With r2SCAN, we obtain for an O atom (neighbours Ga at 1.87 Å (which has 4 O), Zn at 2.07 Å (2 O), In at 2.16 Å (5 O), Zn at 2.17 Å (4 O); 3.56 Å from the defect) at an O vacancy holding one H (charge -1; as H on metal; the missing O was bonded to 1 Ga and 2 Zn; nearest metals Zn at 1.9 Å, Ga at 2.0 Å, Zn at 2.1 Å, Ga at 2.6 Å and Zn at 2.9 Å) in InGaZnO4 with an amorphous structure (remark: not checked against measurements; a learned potential made the glass; metals trap two of the electrons, and in HSE06 such forms are almost never as stable as charge +1; includes a lasting rearrangement of the glass; without the cell's charged background, about 0.2 eV higher per unit of positive charge; with the core hole its sign may differ) an initial-state O 1s core-level binding energy shift relative to the O average in the defect-free film of 0.57 eV and an initial-state contribution to the O 1s binding energy shift, referenced to the same atom with no defect present of -0.33 eV.

Calculations on an O atom (bonded to 1 In, 1 Ga and 2 Zn; 2.95 Å from the defect) at interstitial H (charge -1; as H on metal; nearest metals Zn at 1.7 Å, Zn at 1.8 Å, Ga at 2.2 Å, Zn at 2.9 Å and Zn at 3.1 Å) in amorphous In-Ga-Zn oxide (In:Ga:Zn = 1:1:2) with r2SCAN (remark: not checked against measurements; a learned potential made the glass; usually not the lowest form at this charge; includes a lasting rearrangement of the glass; without the cell's charged background, about 0.2 eV higher per unit of positive charge; with the core hole its sign may differ) yield an initial-state O 1s core-level binding energy shift relative to the O average in the defect-free film of 0.20 eV and an initial-state contribution to the O 1s binding energy shift, referenced to the same atom with no defect present of 0.00 eV.

With r2SCAN, we obtain for an O atom (bonded to 2 Ga and 2 Zn; 2.77 Å from the defect) at an O vacancy holding one H (charge +1; as H on metal; the missing O was bonded to 1 In, 1 Ga and 1 Zn; nearest metals Zn at 1.7 Å, Ga at 2.0 Å, In at 2.6 Å, Ga at 3.1 Å and Ga at 3.2 Å) in amorphous oxide with a metal composition of In:Ga:Zn = 1:3:2 (remark: not checked against measurements; a learned potential made the glass; without the cell's charged background, about 0.2 eV higher per unit of positive charge; with the core hole its sign may differ) an initial-state O 1s core-level binding energy shift relative to the O average in the defect-free film of 0.59 eV and an initial-state contribution to the O 1s binding energy shift, referenced to the same atom with no defect present of -0.01 eV.

With r2SCAN, we obtain for an O atom (bonded to 2 In and 2 Zn; 3.04 Å from the defect) at an O vacancy holding two H (charge +2; as one H on metal and a hydroxyl; the missing O was bonded to 1 In, 1 Ga and 2 Zn; nearest metals Zn at 1.7 Å, Ga at 2.0 Å, Zn at 2.1 Å, In at 3.0 Å and Ga at 3.4 Å) in amorphous oxide with a metal composition of In:Ga:Zn = 3:1:2 (remark: not checked against measurements; a learned potential made the glass; includes a lasting rearrangement of the glass; without the cell's charged background, about 0.2 eV higher per unit of positive charge; with the core hole its sign may differ) an initial-state O 1s core-level binding energy shift relative to the O average in the defect-free film of 0.69 eV and an initial-state contribution to the O 1s binding energy shift, referenced to the same atom with no defect present of 0.09 eV.